[SOGGA] monoclinic Na5AuBr2Cl2 in C2/m: directionally averaged hole effective mass (harmonic mean) = 1.197 m0, ΔE_mix vs. C2/m Na5AuCl4 and C2/m Na5AuBr4 = 2.864 meV per atom
[MGGAC] orthorhombic MgZnSe2 in Cmmm: directionally averaged hole effective mass (harmonic mean) = 0.771 m0
[GLLB-SC] trigonal ScTlGeCl6 in P312: directionally averaged hole effective mass (harmonic mean) = 3.503 m0
[LAK] orthorhombic HfSnGeSiO8 in Imm2: directionally averaged hole effective mass (harmonic mean) = 1.652 m0
[HSE03] NaLiBeGeSe4 in I-4: directionally averaged hole effective mass (harmonic mean) = 0.624 m0
[DFT-r2SCAN] orthorhombic CuHg2AlSe4 in Pmn2_1 (remark: doubtful: the gap is so narrow that the bands may be inverted): directionally averaged hole effective mass (harmonic mean) = 0.123 m0
[r2SCAN+D3(BJ)] triclinic Bi2I5Br in P1: directionally averaged hole effective mass (harmonic mean) = 1.059 m0, G_H = 6.04 GPa, modulus of elasticity (Hill average) = 15.20 GPa, ΔE_mix vs. R-3 BiBr3 and R-3 BiI3 = 3.153 meV per atom, ν (Hill average) = 0.259
[DFT-r2SCAN] Ag2CdSnS2Se2 in P1 (remark: doubtful: the gap is so narrow that the bands may be inverted): directionally averaged hole effective mass (harmonic mean) = 0.180 m0
[MS-PBEl] triclinic BiSb3Se8 in P1: directionally averaged hole effective mass (harmonic mean) = 0.340 m0
[DFT-r2SCAN] tetragonal SrAl2S4 in I422: directionally averaged hole effective mass (harmonic mean) = 1.380 m0, G_H = 25.52 GPa, modulus of elasticity (Hill average) = 63.17 GPa, C11 = 60.11 GPa, C12 = 23.82 GPa, C13 = 19.86 GPa
[vdW-DF3-opt2] tetragonal Na2CdSiSe4 in I-42m: directionally averaged hole effective mass (harmonic mean) = 0.948 m0
[OFR2] trigonal RbCdIrCl6 in P312 (remark: doubtful): directionally averaged hole effective mass (harmonic mean) = 3.026 m0
[HSE06+D3(BJ)] monoclinic Mg2VI6 in C2/m, ultrathin sheet, 2 layers: directionally averaged hole effective mass (harmonic mean) = 3.039 m0, highest spin moment of any atom = 2.817 μB
[BLYP] orthorhombic SrSn2Te3 in Immm: directionally averaged hole effective mass (harmonic mean) = 0.152 m0
[r2SCAN+D3(BJ)] triclinic Ge4TeS3Se4 in P1: directionally averaged hole effective mass (harmonic mean) = 0.548 m0
[LAK] Ba4SeTe3 in Cmmm: directionally averaged hole effective mass (harmonic mean) = 0.539 m0
[DFT (LDA)] SnO2 in P-3m1, sheet, 3 layers (remark: doubtful): directionally averaged hole effective mass (harmonic mean) = 5.196 m0
[r2SCAN+rVV10] trigonal NaMgCuF6 in P312 (remark: doubtful): directionally averaged hole effective mass (harmonic mean) = 6.291 m0
[MS0] MgY2HfO6 in P21/c: directionally averaged hole effective mass (harmonic mean) = 1.246 m0
[DFT (LDA)] monoclinic NaLiMnI2Br2 in C2: directionally averaged hole effective mass (harmonic mean) = 2.605 m0, highest spin moment of any atom = 4.187 μB
[DFT-r2SCAN] Pb8Mg2Te5SSe4 in Amm2: directionally averaged hole effective mass (harmonic mean) = 0.194 m0
[HSE06+D3(BJ)] Ga2TeSe in C2/m, sheet, 1 layer (remark: doubtful): directionally averaged hole effective mass (harmonic mean) = 2.579 m0
[DFT-r2SCAN] monoclinic Sr2Pb4TeSe5 in C2/m: directionally averaged hole effective mass (harmonic mean) = 0.289 m0, ΔE_mix vs. P-3m1 SrPb2Te3 and P-3m1 SrPb2Se3 = -1.867 meV per atom
[SOGGA] trigonal Mg2CdZnO4 in P3m1: directionally averaged hole effective mass (harmonic mean) = 0.868 m0
[OFR2] monoclinic Ta3NbN4O4 in C2: directionally averaged hole effective mass (harmonic mean) = 0.529 m0, ΔE_mix vs. I41md TaNO and I41md NbNO = 0.153 meV per atom
[DFT-r2SCAN] tetragonal KAg2VO4 in I-42m: directionally averaged hole effective mass (harmonic mean) = 1.074 m0
[DFT (LDA)] triclinic GaSe2 in P-1, ultrathin sheet, 1 layer: directionally averaged hole effective mass (harmonic mean) = 1.122 m0
[DFT-r2SCAN] YCuOSe in P4/nmm: directionally averaged hole effective mass (harmonic mean) = 0.662 m0
[MS1] rhombohedral HfTiSnS6 in R3, ultrathin sheet, 2 layers: directionally averaged hole effective mass (harmonic mean) = 0.343 m0
[rev-vdW-DF2] triclinic PdSeICl in P-1: directionally averaged hole effective mass (harmonic mean) = 0.718 m0
[SCAN] rhombohedral LiFeSn2O6 in R3: directionally averaged hole effective mass (harmonic mean) = 1.962 m0, highest spin moment of any atom = 4.107 μB
[rVV10] triclinic Sn3Ge3Cl16 in P1: directionally averaged hole effective mass (harmonic mean) = 1.523 m0, G_H = 7.11 GPa, modulus of elasticity (Hill average) = 18.15 GPa, maximum zone-centre phonon frequency ω_max of the modelled cell = 296.7 1/cm, ΔE_mix vs. P21/c Sn3Cl8 and P21/c Ge3Cl8 = 17.31 meV per atom, ν (Hill average) = 0.276